Computed values

Task: estimate the LAK on r2SCAN geometries result for an H atom (neighbours Ga at 1.55 Å (which has 3 O); nearest O at 2.68 and 2.81 Å) at an O vacancy holding one H (charge +1; as H on metal; the missing O was bonded to 3 In and 1 Ga; nearest metals Ga at 1.9 Å, In at 2.5 Å, In at 2.5 Å, In at 2.6 Å and Ga at 3.3 Å) in InGaZnO4 in a low-density amorphous state at 5.53 g/cm³ (remark: such values missed their lab check, which had only other elements; a learned potential made the glass).
Answer: ²H quadrupole coupling constant C_Q 0.086 MHz and ηQ 0.06

Q: What does ωB97M-V without VV10//ωB97X-D3(BJ) give for gaseous ZrPhCl3 (name: trichloro(phenyl)zirconium) (remark: not checked against measurements)?
A: The mean static electronic polarizability ⟨α⟩ is 23.2 Å3.

Task: estimate the transition-state theory on rev-vdW-DF2//r2SCAN+rVV10 result for H2O adsorbed on a full inhibitor layer of ethanethiol (bound by EtSH → C2H5S* + ½ H2; 6.1 per nm²) on clean copper (111) surface (1.48 nm² cell, gas at 10 Pa) (remark: r2SCAN+rVV10 missed its lab check on layers' densities and losses).
Answer: common logarithm of the fraction of sites occupied by the intact molecule at equilibrium at 250 °C, disregarding reactions -8.5

Q: What does ωB97M-V//ωB97X-D3(BJ) give for the gas-phase dissociative ionization e⁻ + In(O2CH)3 → In(O2CH)2⁺ + O2CH + 2 e⁻ (remark: not checked against measurements)?
A: The thermochemical onset at 0 K is 11.66 eV.

Q: What does rev-vdW-DF2 give for the band of the twist of SiH2 bonded to Ge and Si (mixed with the rock of SiH3 bonded to Si; one mode per cell) at the reacting site after the step Si2H6(g) → Si2H5* + H* (at neighbouring atoms of two dimers in one row (bare Si and bare Ge)) on bare Si(001)-2×1 (2.4 nm² cell) (remark: not checked against measurements; the product may have lower forms)?
A: The IR intensity per cell with the field normal to the surface is 5.3 km/mol.

Task: estimate the LC-ωPBE-D3(BJ)/SMD//B3LYP-D4 with no outer waters result for the aqueous conversion of [Cu(C2H4N4)(H2O)2]⁺ (T-shaped, singlet, ligand bound by 1 ring N, protonated at ring N) to [Cu(C2H4N4)(H2O)]⁺ (linear, singlet, ligand bound by 1 ring N, protonated at ring N) (balanced by liquid water; ligand, in any protonation state: 3-amino-1,2,4-triazole) (remark: not checked against measurements).
Answer: ΔG°(25 °C) -7.4 kJ mol⁻¹

Q: What does PBEsol ΔSCF on r2SCAN+rVV10 geometries give for a Hf atom (bonded to 3 N and 5 C, and to O of the surface) of intact adsorbed HfCp(NMe2)3 on Ru(0001), with a quarter layer of O in hcp hollows (2×2) (coverage 0.99 per nm²) (remark: its lab check passed, but had no case like this; its calibration, in a metal, may not carry over; less sure for a transition metal in a compound)?
A: The Hf 4f7/2 binding energy (referenced to the Fermi level, calibrated to one measured line) is 15.42 eV.

Task: estimate the a collision-limit estimate on ωB97M(2)//PBE0-D3(BJ) result for the gas-phase reaction NbCl5(NH3) → NbCl5 + NH3 (remark: not checked against measurements).
Answer: log10(k∞,max/s⁻¹) at 200 °C 4.0, log10(k∞,max/s⁻¹) at 300 °C 6.1 and log10(k∞,max/s⁻¹) at 400 °C 7.5

Q: What does HSE06 on r2SCAN geometries give for an O atom (bonded to 2 In and 1 Ga; 3.38 Å from the defect) at interstitial H (charge -1; as a hydroxyl; nearest metals Zn at 2.5 Å, Ga at 2.9 Å, In at 2.9 Å, Ga at 2.9 Å and In at 3.0 Å) in amorphous In-Ga-Zn oxide (In:Ga:Zn = 3:1:2) (remark: such values missed their lab check; a learned potential made the glass; it may ionize in a larger cell; metals trap two of the electrons, and in HSE06 such forms are almost never as stable as charge +1)?
A: The ¹⁷O NMR quadrupolar coupling parameter C_Q is 6.04 MHz.

Q: What does HSE06-D3//r2SCAN+rVV10 give for AlMe3 adsorbed on hydroxylated β-Ga2O3(010), with 5.8 terminal OH and 5.8 bridging OH per nm² (coverage 0.73 per nm², intact) (remark: not checked against measurements; counts from the monomer, though the vapour can be largely dimers; at best metastable, as a reacted form is lower in r2SCAN+rVV10)?
A: The E_slab+ads − E_slab − E_ads,free is -1.54 eV.

Task: estimate the harmonic transition-state theory on optB88-vdW//rev-vdW-DF2 result for the reaction MoH* + H* → Mo* + H2* on Si-terminated hexagonal MoSi2(10-11) (remark: the same calculation in rev-vdW-DF2 missed its lab check on barriers; probably too high; only an estimate, as no saddle converged).
Answer: log10 of the forward rate constant in site⁻¹ s⁻¹ at 200 °C and unit coverages 7.7, log10 of the forward rate constant in site⁻¹ s⁻¹ at 300 °C and unit coverages 9.3, log10 of the forward rate constant in site⁻¹ s⁻¹ at 400 °C and unit coverages 10.3 and log10 of the site-normalized backward rate constant in s⁻¹ at unit coverages, 300 °C 10.4

Task: estimate the LDA result for SrTiO3 crystallized in a perovskite lattice ((001) film clamped to the lattice of SrNbO3, space group Ima2, pseudocubic axes a ≤ b) (remark: not checked against measurements).
Answer: a 3.976 angstrom, unit cell parameter b 3.976 angstrom, unit-cell dimension c 3.766 angstrom, volume per formula unit 59.55 Å3 and mean angle subtended at a shared anion by adjacent octahedral cations 166.3 degrees

Task: estimate the ωB97X-D3(BJ) result for the gas-phase silylation MoO2(acac)2 + Si2H6 → MoO2(SiH3)(acac) + SiH3OC(CH3)(CHC(CH3)(O)) (acac: acetylacetonate) (remark: a species has a lower, rearranged form).
Answer: r_Mo–Si (new bond in product 1) 2.55 angstrom, Mayer's bond order for the new molybdenum-silicon bond in the first-listed product 0.94 and q_Hirshfeld(Mo) in product 1 0.80 e

Task: estimate the HSE06 + Boltzmann transport with a constant mean free path result for Sn2Ag2Ba (I4/mmm) (r2SCAN structure) (remark: the same calculation in r2SCAN missed its lab check).
Answer: apparent carrier conc. n_Hall at 295 K (from magnitude of avg. RH) 14.1 ×10²² cm⁻³ and Hall mobility μH at 295 K per nanometer of mean free path 0.267 cm²/Vs

Q: What does ωB97M-V//ωB97X-D3(BJ) give for the gas-phase dissociation GaMe3(NHMe2)⁺ → GaMe2(NHMe2)⁺ + CH3 (remark: not checked against measurements)?
A: The fragmentation energy at 0 K is 0.40 eV.

Task: estimate the HSE06-D3(BJ)//r2SCAN+rVV10 result for bis(acetylacetonato)dioxomolybdenum adsorbed on model native oxide of Mo: a-MoO3, 4.1 OH nm⁻² (1.46 nm² cell) (remark: not checked against measurements; one patch of a glass that a learned potential made).
Answer: molecular E_ads, negative for exothermic adsorption -1.68 eV

Task: estimate the PBE0-D3(BJ)//ωB97X-D3(BJ) result for the gas-phase dissociation BCl2(acac) → BCl2 + acac (acac: acetylacetonato) (remark: not checked against measurements).
Answer: bond dissociation energy D_0 5.64 eV

Q: What does HSE06 give for TlMg2 (P-62m) (r2SCAN structure)?
A: The specific Sharvin conductance, (0001) plane is 0.550 ×10¹⁵ S/m², the specific Sharvin conductance, (10-10) plane is 0.380 ×10¹⁵ S/m², the specific Sharvin conductance, (11-20) plane is 0.374 ×10¹⁵ S/m² and the specific Sharvin conductance, (10-11) plane is 0.545 ×10¹⁵ S/m².

Task: estimate the BEEF-vdW on rev-vdW-DF2 geometries result for an ordered monolayer of the carboxylic acid C7H6O2 (R-COOH → RCOO* + H*, R = phenyl, H* on a surface anion) on bare monoclinic ZrO2(-111) substrate (2.25 molecules per nm², 1 per cell) (remark: not checked against measurements).
Answer: ΔE_rxn per molecule (vs uncoated surface + gas, negative if favourable) -2.11 eV

Q: What does rev-vdW-DF2//r2SCAN+rVV10 give for the reaction Al(NMe2)* + F* + Ga(NMe2)3(g) → Al(NMe2)2* + GaF(NMe2)2(g) at a top Al atom (originally bonded to 3 O and 3 F) on fluorinated α-Al2O3(0001) with 15.3×10¹⁴ F/cm² (1.37 nm² cell) (remark: not checked against measurements; a state may be metastable)?
A: The ligand uptake energy (negative = exothermic) is 1.58 eV.

Q: What does r2SCAN+rVV10 give for a surface Rh atom (bonded to 9 Rh, and to N of the adsorbate; 0.2 Å above the adsorbate-free surface's top heavy atom) beside intact adsorbed NMe3 on bare Rh(111) (coverage 1.01 per nm²)?
A: The minimum bond distance r_min(Rh–Rh) is 2.70 angstrom, the longest Rh-Rh bond distance is 2.76 angstrom and the Rh–N bond length to the adsorbate is 2.20 angstrom.

Task: estimate the PBE0-D3(BJ)/SMD//B3LYP-D4 result for the SiF3-NH2 + HF reaction in water (Si–N bond breaking, silicon nitride cluster model) (3 further explicit waters, etchant at 1 mol/L, associative path) (remark: this method missed its lab check; in ωB97M-V/SMD it lies below a neighboring minimum, so is no barrier from that side).
Answer: ΔG(separated reactants → TS2) at 25 °C (H transfer) -15.8 kJ mol⁻¹

Q: What does rev-vdW-DF2 give for solid Re2(CO)10 (molecular crystal, space group C2/c, 2 formula units per primitive cell)?
A: The mean distance between bonded rhenium and carbon atoms is 1.986 angstrom, the mean Re-Re bond length is 3.093 Å, the shortest non-bonded O...C distance between molecules is 3.04 angstrom, the shortest intermolecular carbon–carbon contact distance is 3.55 angstrom, the shortest intermolecular oxygen–oxygen contact distance is 3.02 angstrom and the shortest non-bonded Re...O distance between molecules is 4.03 angstrom.

Q: What does r2SCAN give for tetragonal ZrO2 in P42/nmc with Al at 3.12% and Gd at 3.12% of the cation sites and O vacancies at 1.56% of the O sites for charge neutrality (stress-free, one quasi-random Zr30AlGdO63 cell) (remark: the same calculation in r2SCAN+rVV10 missed its lab check)?
A: The average clamped static dielectric constant is 49.3, the lowest principal clamped static permittivity ε^S is 19.7, the second-largest principal static permittivity at constant strain is 59.8 and the largest eigenvalue of the static dielectric tensor at fixed strain is 68.4.